Computed values

DFT (r2SCAN) gives NaCaSbCl6 (P312) a harmonic average of the effective mass of holes over crystal directions of 1.492 m_e. TASK gives BiCd<sub>2</sub>GeP<sub>3</sub>Si (P1) a harmonic average of the effective mass of holes over crystal directions of 0.195 m_e. optPBE-vdW gives the lead cadmium zinc selenide Pb<sub>2</sub>CdZnSe<sub>4</sub> (P3m1) a harmonic average of the effective mass of holes over crystal directions of 0.728 m_e. DFT (r2SCAN) gives the potassium sulfide KS<sub>3</sub> (C2) a harmonic average of the effective mass of holes over crystal directions of 1.549 m_e.